{"compound": "Ga-on-Ge defect in atomic layer 3 (site 5, next to 2 Ge and 2 Si atoms) of the Si₀.₅Ge₀.₅/amorphous Ti₀.₅₀(Si,Ge)0.50 junction, wide sample 7", "method": "a tunnelling model on HSE06 + SOC", "log10 of the contact resistivity in Ω cm²": -9.22}